## glassy InGaZnO₄, O atom (bonded to 1 In and 3 Zn; 3.93 Å from the defect) at interstitial H (charge +1; as a hydroxyl; nearest metals Ga at 2.5 Å, Zn at 2.5 Å, Zn at 2.7 Å, Ga at 2.8 Å and Ga at 3.0 Å)
LAK on r²SCAN geometries results
remark: such values missed their lab check; a learned potential made the glass; includes a lasting rearrangement of the glass
quadrupole coupling C_Q of ¹⁷O: 3.01 MHz